PtSe [P42/mmc], electrons by r2SCAN + spin-orbit coupling (remark: The undoped crystal's own electrons and holes change the coefficient by 10 μV/K or more up to 10¹⁸ per cm³ at 300 K, up to 10¹⁹ at 600 K and up to 10²⁰ at 900 K, and the second set's often at heavier doping and lower temperature too. Those values, of which some even have their sign reversed, hang on the gap, and on giving electrons and holes the same relaxation time. r2SCAN usually makes a gap too narrow. HSE06 gives these bands a gap of 1.07 eV) -> absolute Seebeck coefficient S(T = 300 K) at doping level N = 1e+18 cm⁻³ -410 μV/K, absolute Seebeck coefficient S(T = 300 K) at doping level N = 1e+19 cm⁻³ -264 μV/K, absolute Seebeck coefficient S(T = 300 K) at doping level N = 1e+20 cm⁻³ -97 μV/K, absolute Seebeck coefficient S(T = 300 K) at doping level N = 1e+21 cm⁻³ -36 μV/K
half-Heusler FeTiTe, holes by r2SCAN + spin-orbit coupling (remark: The undoped crystal's own electrons and holes change the coefficient by 10 μV/K or more up to 10¹⁸ per cm³ at 900 K, and the second set's often at heavier doping and lower temperature too. Those values hang on the gap, and on giving electrons and holes the same relaxation time. r2SCAN usually makes a gap too narrow) -> absolute Seebeck coefficient S(T = 300 K) at doping level N = 1e+18 cm⁻³ 696 μV/K, absolute Seebeck coefficient S(T = 300 K) at doping level N = 1e+19 cm⁻³ 498 μV/K, absolute Seebeck coefficient S(T = 300 K) at doping level N = 1e+20 cm⁻³ 303 μV/K, absolute Seebeck coefficient S(T = 300 K) at doping level N = 1e+21 cm⁻³ 129 μV/K
cubic double perovskite Rb2NaBiF6, holes by HSE06 + spin-orbit coupling (remark: The holes are so heavy that they may hop rather than move in bands, which the calculation assumes) -> absolute Seebeck coefficient S(T = 300 K) at doping level N = 1e+18 cm⁻³ 806 μV/K, absolute Seebeck coefficient S(T = 300 K) at doping level N = 1e+19 cm⁻³ 608 μV/K, absolute Seebeck coefficient S(T = 300 K) at doping level N = 1e+20 cm⁻³ 409 μV/K, absolute Seebeck coefficient S(T = 300 K) at doping level N = 1e+21 cm⁻³ 207 μV/K
monoclinic BiAs3S6 [P2_1/m], electrons by HSE06 + spin-orbit coupling -> absolute Seebeck coefficient S(T = 300 K) at doping level N = 1e+18 cm⁻³ -494 μV/K, absolute Seebeck coefficient S(T = 300 K) at doping level N = 1e+19 cm⁻³ -298 μV/K, absolute Seebeck coefficient S(T = 300 K) at doping level N = 1e+20 cm⁻³ -115 μV/K, absolute Seebeck coefficient S(T = 300 K) at doping level N = 1e+21 cm⁻³ -34 μV/K
triclinic AuPS4 [P-1], holes by HSE06 + spin-orbit coupling -> absolute Seebeck coefficient S(T = 300 K) at doping level N = 1e+18 cm⁻³ 525 μV/K, absolute Seebeck coefficient S(T = 300 K) at doping level N = 1e+19 cm⁻³ 329 μV/K, absolute Seebeck coefficient S(T = 300 K) at doping level N = 1e+20 cm⁻³ 149 μV/K, absolute Seebeck coefficient S(T = 300 K) at doping level N = 1e+21 cm⁻³ 46 μV/K
monoclinic Ba2SnOF6 [Cc], holes by HSE06 + spin-orbit coupling (remark: The holes are so heavy that they may hop rather than move in bands, which the calculation assumes) -> absolute Seebeck coefficient S(T = 300 K) at doping level N = 1e+18 cm⁻³ 720 μV/K, absolute Seebeck coefficient S(T = 300 K) at doping level N = 1e+19 cm⁻³ 522 μV/K, absolute Seebeck coefficient S(T = 300 K) at doping level N = 1e+20 cm⁻³ 325 μV/K, absolute Seebeck coefficient S(T = 300 K) at doping level N = 1e+21 cm⁻³ 133 μV/K
tetragonal RbCaAs [P4/nmm], holes by r2SCAN + spin-orbit coupling -> absolute Seebeck coefficient S(T = 300 K) at doping level N = 1e+18 cm⁻³ 735 μV/K, absolute Seebeck coefficient S(T = 300 K) at doping level N = 1e+19 cm⁻³ 537 μV/K, absolute Seebeck coefficient S(T = 300 K) at doping level N = 1e+20 cm⁻³ 341 μV/K, absolute Seebeck coefficient S(T = 300 K) at doping level N = 1e+21 cm⁻³ 162 μV/K
orthorhombic CaGaB3O7 [Cmme], holes by HSE06 + spin-orbit coupling -> absolute Seebeck coefficient S(T = 300 K) at doping level N = 1e+18 cm⁻³ 666 μV/K, absolute Seebeck coefficient S(T = 300 K) at doping level N = 1e+19 cm⁻³ 469 μV/K, absolute Seebeck coefficient S(T = 300 K) at doping level N = 1e+20 cm⁻³ 284 μV/K, absolute Seebeck coefficient S(T = 300 K) at doping level N = 1e+21 cm⁻³ 132 μV/K
tetragonal Li2TeO4 [P4_122], electrons by r2SCAN + spin-orbit coupling -> absolute Seebeck coefficient S(T = 300 K) at doping level N = 1e+18 cm⁻³ -433 μV/K, absolute Seebeck coefficient S(T = 300 K) at doping level N = 1e+19 cm⁻³ -240 μV/K, absolute Seebeck coefficient S(T = 300 K) at doping level N = 1e+20 cm⁻³ -85 μV/K, absolute Seebeck coefficient S(T = 300 K) at doping level N = 1e+21 cm⁻³ -21 μV/K
CaBe2P2 [P-3m1], holes by HSE06 + spin-orbit coupling -> absolute Seebeck coefficient S(T = 300 K) at doping level N = 1e+18 cm⁻³ 425 μV/K, absolute Seebeck coefficient S(T = 300 K) at doping level N = 1e+19 cm⁻³ 240 μV/K, absolute Seebeck coefficient S(T = 300 K) at doping level N = 1e+20 cm⁻³ 91 μV/K, absolute Seebeck coefficient S(T = 300 K) at doping level N = 1e+21 cm⁻³ 27 μV/K
rock-salt RbF [Fm-3m], electrons by r2SCAN + spin-orbit coupling -> absolute Seebeck coefficient S(T = 300 K) at doping level N = 1e+18 cm⁻³ -399 μV/K, absolute Seebeck coefficient S(T = 300 K) at doping level N = 1e+19 cm⁻³ -209 μV/K, absolute Seebeck coefficient S(T = 300 K) at doping level N = 1e+20 cm⁻³ -66 μV/K
CuGaO2 [Pna21], electrons by HSE06 + spin-orbit coupling -> absolute Seebeck coefficient S(T = 300 K) at doping level N = 1e+18 cm⁻³ -401 μV/K, absolute Seebeck coefficient S(T = 300 K) at doping level N = 1e+19 cm⁻³ -211 μV/K, absolute Seebeck coefficient S(T = 300 K) at doping level N = 1e+20 cm⁻³ -67 μV/K
orthorhombic Cs2Se3 [Cmc2_1], electrons by r2SCAN + spin-orbit coupling (remark: The undoped crystal's own electrons and holes change the coefficient by 10 μV/K or more up to 10¹⁸ per cm³ at 900 K, and the second set's often at heavier doping and lower temperature too. Those values hang on the gap, and on giving electrons and holes the same relaxation time. r2SCAN usually makes a gap too narrow. HSE06 gives these bands a gap of 1.63 eV) -> absolute Seebeck coefficient S(T = 300 K) at doping level N = 1e+18 cm⁻³ -460 μV/K, absolute Seebeck coefficient S(T = 300 K) at doping level N = 1e+19 cm⁻³ -266 μV/K, absolute Seebeck coefficient S(T = 300 K) at doping level N = 1e+20 cm⁻³ -101 μV/K, absolute Seebeck coefficient S(T = 300 K) at doping level N = 1e+21 cm⁻³ -21 μV/K
monoclinic ZnGeAsP [Cc], electrons by HSE06 + spin-orbit coupling -> absolute Seebeck coefficient S(T = 300 K) at doping level N = 1e+18 cm⁻³ -433 μV/K, absolute Seebeck coefficient S(T = 300 K) at doping level N = 1e+19 cm⁻³ -254 μV/K, absolute Seebeck coefficient S(T = 300 K) at doping level N = 1e+20 cm⁻³ -129 μV/K, absolute Seebeck coefficient S(T = 300 K) at doping level N = 1e+21 cm⁻³ -50 μV/K
La3AuO6 [P2/m], holes by r2SCAN + spin-orbit coupling -> absolute Seebeck coefficient S(T = 300 K) at doping level N = 1e+18 cm⁻³ 653 μV/K, absolute Seebeck coefficient S(T = 300 K) at doping level N = 1e+19 cm⁻³ 456 μV/K, absolute Seebeck coefficient S(T = 300 K) at doping level N = 1e+20 cm⁻³ 267 μV/K, absolute Seebeck coefficient S(T = 300 K) at doping level N = 1e+21 cm⁻³ 102 μV/K
Hf2TiS6 [C2/m], electrons by r2SCAN + spin-orbit coupling (remark: The undoped crystal's own electrons and holes change the coefficient by 10 μV/K or more up to 10¹⁸ per cm³ at 600 K and up to 10¹⁹ at 900 K, and the second set's often at heavier doping and lower temperature too. Those values, of which some even have their sign reversed, hang on the gap, and on giving electrons and holes the same relaxation time. r2SCAN usually makes a gap too narrow. HSE06 gives these bands a gap of 1.28 eV) -> absolute Seebeck coefficient S(T = 300 K) at doping level N = 1e+18 cm⁻³ -598 μV/K, absolute Seebeck coefficient S(T = 300 K) at doping level N = 1e+19 cm⁻³ -400 μV/K, absolute Seebeck coefficient S(T = 300 K) at doping level N = 1e+20 cm⁻³ -211 μV/K, absolute Seebeck coefficient S(T = 300 K) at doping level N = 1e+21 cm⁻³ -78 μV/K
orthorhombic Tb2SnS5 [Pbam], holes by r2SCAN + spin-orbit coupling (remark: The undoped crystal's own electrons and holes change the coefficient by 10 μV/K or more up to 10¹⁹ per cm³ at 600 K and up to 10²⁰ at 900 K, and the second set's often at heavier doping and lower temperature too. Those values, of which some even have their sign reversed, hang on the gap, and on giving electrons and holes the same relaxation time. r2SCAN usually makes a gap too narrow. In the DFT code and without spin-orbit coupling, HSE06 gives these bands a gap of 0.93 eV) -> absolute Seebeck coefficient S(T = 300 K) at doping level N = 1e+18 cm⁻³ 555 μV/K, absolute Seebeck coefficient S(T = 300 K) at doping level N = 1e+19 cm⁻³ 358 μV/K, absolute Seebeck coefficient S(T = 300 K) at doping level N = 1e+20 cm⁻³ 176 μV/K, absolute Seebeck coefficient S(T = 300 K) at doping level N = 1e+21 cm⁻³ 66 μV/K
tetragonal RhGa3 [P4_2/mnm], holes by HSE06 + spin-orbit coupling -> absolute Seebeck coefficient S(T = 300 K) at doping level N = 1e+18 cm⁻³ 8 μV/K, absolute Seebeck coefficient S(T = 300 K) at doping level N = 1e+19 cm⁻³ 8 μV/K, absolute Seebeck coefficient S(T = 300 K) at doping level N = 1e+20 cm⁻³ 10 μV/K, absolute Seebeck coefficient S(T = 300 K) at doping level N = 1e+21 cm⁻³ 11 μV/K
portlandite Ca(OH)2, electrons by r2SCAN + spin-orbit coupling -> absolute Seebeck coefficient S(T = 300 K) at doping level N = 1e+18 cm⁻³ -404 μV/K, absolute Seebeck coefficient S(T = 300 K) at doping level N = 1e+19 cm⁻³ -213 μV/K, absolute Seebeck coefficient S(T = 300 K) at doping level N = 1e+20 cm⁻³ -69 μV/K
K2NiAs2 [Cmcm], electrons by HSE06 + spin-orbit coupling -> absolute Seebeck coefficient S(T = 300 K) at doping level N = 1e+18 cm⁻³ -504 μV/K, absolute Seebeck coefficient S(T = 300 K) at doping level N = 1e+19 cm⁻³ -306 μV/K, absolute Seebeck coefficient S(T = 300 K) at doping level N = 1e+20 cm⁻³ -117 μV/K, absolute Seebeck coefficient S(T = 300 K) at doping level N = 1e+21 cm⁻³ -51 μV/K
monoclinic BaCuGaF6 [C2], holes by r2SCAN + spin-orbit coupling (remark: The holes are so heavy that they may hop rather than move in bands, which the calculation assumes) -> absolute Seebeck coefficient S(T = 300 K) at doping level N = 1e+18 cm⁻³ 783 μV/K, absolute Seebeck coefficient S(T = 300 K) at doping level N = 1e+19 cm⁻³ 585 μV/K, absolute Seebeck coefficient S(T = 300 K) at doping level N = 1e+20 cm⁻³ 386 μV/K, absolute Seebeck coefficient S(T = 300 K) at doping level N = 1e+21 cm⁻³ 186 μV/K
PbSe [Cmcm], holes by HSE06 + spin-orbit coupling -> absolute Seebeck coefficient S(T = 300 K) at doping level N = 1e+18 cm⁻³ 457 μV/K, absolute Seebeck coefficient S(T = 300 K) at doping level N = 1e+19 cm⁻³ 270 μV/K, absolute Seebeck coefficient S(T = 300 K) at doping level N = 1e+20 cm⁻³ 119 μV/K, absolute Seebeck coefficient S(T = 300 K) at doping level N = 1e+21 cm⁻³ 41 μV/K
rhombohedral KLaS2 [R-3m], holes by HSE06 + spin-orbit coupling -> absolute Seebeck coefficient S(T = 300 K) at doping level N = 1e+18 cm⁻³ 552 μV/K, absolute Seebeck coefficient S(T = 300 K) at doping level N = 1e+19 cm⁻³ 359 μV/K, absolute Seebeck coefficient S(T = 300 K) at doping level N = 1e+20 cm⁻³ 202 μV/K, absolute Seebeck coefficient S(T = 300 K) at doping level N = 1e+21 cm⁻³ 134 μV/K
hexagonal SrYSi4N7 [P6_3mc], holes by r2SCAN + spin-orbit coupling -> absolute Seebeck coefficient S(T = 300 K) at doping level N = 1e+18 cm⁻³ 687 μV/K, absolute Seebeck coefficient S(T = 300 K) at doping level N = 1e+19 cm⁻³ 489 μV/K, absolute Seebeck coefficient S(T = 300 K) at doping level N = 1e+20 cm⁻³ 293 μV/K, absolute Seebeck coefficient S(T = 300 K) at doping level N = 1e+21 cm⁻³ 106 μV/K